Computed values

Cl at the Σ7 (0001) twist grain boundary in hcp Ru, one solute atom per 1.33 nm² by PBEsol (remark: only its sign in r2SCAN was checked against measurements) -> Rice-Wang ΔW_sep per solute, no solute migration to a better surface site after cleavage (< 0 embrittling) -3.09 eV
Ta at the Σ13 (431)[-111] symmetric tilt grain boundary in bcc Mo, one solute atom per 1.01 nm² by r²SCAN (remark: only its sign was checked against measurements) -> change in Griffith work of interfacial separation per solute atom (Rice-Wang, negative if embrittling), solute at the energetically preferred site on either fracture surface 0.23 eV, W_sep(segregated) − W_sep(clean), solute at the lowest-energy site on either fracture surface 0.04 J/m²